PBEsol against the same mixture gives cubic perovskite CaNiH3 (compare: mixture) an energy in PBEsol above the mixture of its competing phases of -44 meV per atom.
PBEsol against the same mixture gives NiAs-type IrSb (compare: mixture) an energy in PBEsol above the mixture of its competing phases of 110 meV per atom.
PBEsol against the same mixture predicts that KV3Sb5 (potassium vanadium antimonide) (P6/mmm, #191) (compare: mixture) has an energy in PBEsol above the mixture of its competing phases of -48 meV per atom.
PBEsol against the same mixture predicts that NbMoSeS2 (P21/m, #11) (compare: mixture) has an energy in PBEsol above the mixture of its competing phases of 44 meV per atom.
PBEsol against the same mixture gives LuCu3(BO3)2 (R-3) (compare: mixture) an energy in PBEsol above the mixture of its competing phases of 175 meV per atom.
PBEsol against the same mixture gives the uranium boride UB6 (Pm-3m, #221) (compare: mixture) an energy in PBEsol above the mixture of its competing phases of 149 meV per atom.
PBEsol against the same mixture predicts that the scandium iridium boride ScIr3B (Pm-3m, #221) (compare: mixture) has an energy in PBEsol above the mixture of its competing phases of 93 meV per atom.
PBEsol against the same mixture gives SrGeS2 (P21/m, #11) (compare: mixture) an energy in PBEsol above the mixture of its competing phases of 43 meV per atom.
PBEsol against the same mixture predicts that Sr2Pd2GeP (P-6m2, #187) (compare: mixture) has an energy in PBEsol above the mixture of its competing phases of 45 meV per atom.
PBEsol against the same mixture predicts that V2B3 (Cmcm) (compare: mixture) has an energy in PBEsol above the mixture of its competing phases of -3 meV per atom.
PBEsol against the same mixture predicts that AlGeO(BO3) (Pnma, #62) (compare: mixture) has an energy in PBEsol above the mixture of its competing phases of 10 meV per atom.
PBEsol against the same mixture predicts that the lithium aluminum sulfide LiAlS4 (P21/c, #14) (compare: mixture) has an energy in PBEsol above the mixture of its competing phases of 45 meV per atom.
PBEsol against the same mixture predicts that the molybdenum iridium silicide Mo6IrSi (Pm-3, #200) (compare: mixture) has an energy in PBEsol above the mixture of its competing phases of 26 meV per atom.
PBEsol against the same mixture predicts that IrTe (P63/mmc) (compare: mixture) has an energy in PBEsol above the mixture of its competing phases of 308 meV per atom.
PBEsol against the same mixture gives the cobalt aluminum germanide Co2AlGe2 (P-3m1, #164) (compare: mixture) an energy in PBEsol above the mixture of its competing phases of -3 meV per atom.
PBEsol against the same mixture gives the calcium lanthanum rhodium phosphide CaLaRh2P2 (Imm2, #44) (compare: mixture) an energy in PBEsol above the mixture of its competing phases of 29 meV per atom.
PBEsol against the same mixture gives PbP2O7 (P212121, #19) (compare: mixture) an energy in PBEsol above the mixture of its competing phases of 78 meV per atom.
PBEsol against the same mixture predicts that Mg2PdIn2 intermetallic (P4/mmm, #123) (compare: mixture) has an energy in PBEsol above the mixture of its competing phases of 27 meV per atom.
PBEsol against the same mixture predicts that 211 MAX phase Zr2AlC (compare: mixture) has an energy in PBEsol above the mixture of its competing phases of 21 meV per atom.
PBEsol against the same mixture predicts that YCoGa2 intermetallic (Cmcm, #63) (compare: mixture) has an energy in PBEsol above the mixture of its competing phases of -41 meV per atom.
PBEsol against the same mixture predicts that K3Na3(NO2)Br5 (P1, #1) (compare: mixture) has an energy in PBEsol above the mixture of its competing phases of 32 meV per atom.
PBEsol against the same mixture predicts that LiPtGa2 intermetallic (Fm-3m, #225) (compare: mixture) has an energy in PBEsol above the mixture of its competing phases of -3 meV per atom.
PBEsol against the same mixture predicts that SrZn4Al intermetallic (Cmmm, #65) (compare: mixture) has an energy in PBEsol above the mixture of its competing phases of 17 meV per atom.
PBEsol against the same mixture gives K3Ta(O2)4 (potassium tetraperoxotantalate(V)) (I-42m, #121) (compare: mixture) an energy in PBEsol above the mixture of its competing phases of 101 meV per atom.
PBEsol against the same mixture predicts that K3NaB3N3 (P3, #143) (compare: mixture) has an energy in PBEsol above the mixture of its competing phases of 37 meV per atom.
PBEsol against the same mixture predicts that Li2PtBi (F-43m) (compare: mixture) has an energy in PBEsol above the mixture of its competing phases of -11 meV per atom.
PBEsol against the same mixture gives CaMgPb2 intermetallic (Fm-3m, #225) (compare: mixture) an energy in PBEsol above the mixture of its competing phases of 53 meV per atom.
PBEsol against the same mixture gives LaNiAl4 intermetallic (Cmcm, #63) (compare: mixture) an energy in PBEsol above the mixture of its competing phases of 7 meV per atom.